DFT results

Task: estimate the HSE06-D3(BJ)//r2SCAN+rVV10 result for the reaction aniline → NHPh* + H* (by N-H scission, opening one of the surface's Si-O bonds) on α-cristobalite SiO₂(101) with a surface Si-H density of 4.9 nm⁻² (surface cell area 1.63 nm²) (remark: r2SCAN+rVV10 missed its lab check on barriers).
Answer: transition-state energy relative to the adsorbed state 1.98 eV and transition-state level, with the zero of energy at the separated reactants 1.43 eV